Formula & Symmetry & System & Theory & Remark & m$_{e}$* [mₑ] & measured \\
\hline
Li2InGaO4 & P-6m2 & - & DFT (PBE) & - & 0.32 & - \\
CsCaIBr2 & #123 & - & DFT (PBEsol) & - & 0.31 & - \\
LiAgAu$_{2}$I$_{8}$ & P$\bar{1}$ & - & DFT (r2SCAN) & doubtful: the gap is so narrow that the bands may be inverted & 0.78 & - \\
4H-SiC & - & -3.6% biaxial strain in the (0001) plane & DFT-LDA & - & 0.35 & unstrained SiC (4H, P63mc): electron mass 0.4 m_e (per valley with 3 valleys, used for Richardson constant on (0001)) \\
Li$_{4}$NH & I4$_{1}$/a & +2% biaxial strain in the (100) plane, other dimensions held & DFT (PBEsol) & - & 0.47 & - \\
CaMgNCl & I$\bar{4}$m2 & - & DFT (PBE) & - & 0.23 & - \\
LaScBr$_{4}$Cl$_{2}$ & Pm & - & DFT-LDA & - & 1.77 & - \\
HfZrGeO$_{6}$ & P3m1 & - & DFT (PBE) & doubtful & 1.12 & - \\
β-Ca$_{3}$Al$_{2}$N$_{4}$ & - & - & DFT (PBE) & - & 1.30 & - \\
GaAl$_{2}$P$_{3}$ & P3m1 & -1.5% biaxial strain in the (11-20) plane, other dimensions held & DFT-LDA & - & 0.33 & - \\
PbZrO3 & P4mm & +2.4% biaxial strain in the (100) plane & DFT (r2SCAN) & - & 0.35 & - \\
PbZnSSe & P3m1 & - & DFT (PBEsol) & doubtful: the gap is so narrow that the bands may be inverted & 0.30 & - \\
Mg$_{2}$Cd$_{3}$ZnTe$_{6}$ & C222 & -0.5% uniaxial strain along [100] & DFT (PBE) & - & 0.10 & - \\
Ga2AlN3 & P3m1 & - & DFT (PBEsol) & - & 0.22 & - \\
Ga4AlN5 & I-4m2 & +0.75% biaxial strain in the (100) plane & DFT (PBE) & - & 0.17 & - \\
ordered Zr$_{0.5}$Ti$_{0.5}$O$_{2}$ & Pc & -3.6% biaxial strain in the (010) plane & DFT-LDA & - & 2.08 & - \\
BaPbZr$_{2}$O$_{6}$ & Amm2 & +4.5% biaxial strain in the (001) plane & DFT (PBEsol) & - & 0.76 & - \\
ordered Ge$_{0.75}$Si$_{0.25}$O$_{2}$ & C2/m & - & DFT (PBEsol) & - & 0.29 & - \\
ordered PbS$_{0.75}$Se$_{0.125}$Te$_{0.125}$ & R$\bar{3}$m & - & SCAN & doubtful & 0.16 & - \\
YGaAl$_{2}$N$_{4}$ & Pm & - & DFT (PBEsol) & - & 0.26 & - \\
YSi$_{2}$NbO$_{8}$ & I$\bar{4}$ & +0.75% biaxial strain in the (100) plane & DFT (PBEsol) & doubtful: the k-points may have missed a band edge, or a crossing of bands & 5.09 & - \\
GaIn3O6 & Cm & +2.4% biaxial strain in the (001) plane & DFT-LDA & - & 0.16 & - \\
ordered CdS$_{0.5}$Se$_{0.5}$ & P$\bar{4}$m2 & - & DFT (PBEsol) & - & 0.08 & - \\
ScSi$_{2}$NbO$_{8}$ & I$\bar{4}$m2 & -3.6% biaxial strain in the (110) plane & DFT (PBEsol) & - & 1.49 & - \\